Calculated properties

r²SCAN gives Fe4Y3GdO12 (Pm, monoclinic) a paramagnetic Curie–Weiss temperature of -531 K and a magnon bandwidth of 97 meV.
r²SCAN predicts that Al2PdLa8 (C2/m, monoclinic) has a maximum ρλ over the transport axes of 33.9 ×10⁻¹⁶ Ω m².